Calculated properties

Calculations on a complex of a vanadium substitutional on Si and a F substitutional on C in 4H-SiC [P6₃mc] (4H polytype, charge -1, spin 3/2, on the hexagonal site of Si and the quasi-cubic site of C, about Cs symmetry, nucleus: C with 3 Si at 1.84 to 1.85 Å and 1 V at 2.13 Å, 2.13 Å from the atom with the most spin, mean of 2 alike) with HSE06 yield a carbon-13 contact hyperfine coupling of -9.48 MHz, a ¹³C anisotropic hyperfine parameter b (A∥ = a + 2b) of -0.33 MHz, a net spin within the atom's Voronoi cell of 0.001 electrons, a s-orbital spin population in the atom's PAW sphere of -0.005 electrons and a p-orbital spin population in the atom's PAW sphere of -0.021 electrons.
Calculations on a Ge-vacancy complex (V_C–Ge_C) in cubic diamond (C) (charge -1, spin 1/2, about C2h symmetry, nucleus: C with 3 C at 1.50 to 1.53 Å and 1 Ge at 2.02 Å, with the most spin, mean of 4 alike) with DD-PBE0 on HSE06 geometries yield a carbon-13 contact hyperfine coupling of 76.8 MHz, a ¹³C anisotropic hyperfine parameter b (A∥ = a + 2b) of 21.4 MHz and a net spin within the atom's Voronoi cell of 0.185 electrons.